[r²SCAN+rVV10] OH-terminated α-cristobalite SiO2(101) with 4.9 single Si-OH groups per nm², band of the rock of CH3 bonded to N (the 2nd highest in wavenumber of 3 such; 2 modes per cell) at the reacting site after the step O-Mo(NMe2)3* → O-MoH(NMe2)2* + MeN=CH2 (earlier: Mo(NMe2)4 binds at O-H and loses NMe2 as HNMe2), cell area 1.6 nm² (remark: such values missed their lab check in r2SCAN+rVV10; the product may have lower forms): ν̃_harm of the band's lowest-wavenumber component = 1123 cm⁻¹, harmonic vibrational frequency of the band's highest mode = 1135 cm⁻¹
[r²SCAN+rVV10] Ru(0001), with a quarter layer of O in hcp hollows (2×2), band of the rock of CH3 bonded to N (mixed with the antisymmetric N-C stretch of CH3 bonded to N; the lower in wavenumber of 2 such; 12 modes per cell) at the reacting site after the step Ti(NMe2)4 → Ti(NMe2)3* + NMe2*, 1.0 nm² cell (remark: such values missed their lab check in r2SCAN+rVV10; the product may have lower forms): ν̃_harm of the band's lowest-wavenumber component = 1065 cm⁻¹, harmonic vibrational frequency of the band's highest mode = 1150 cm⁻¹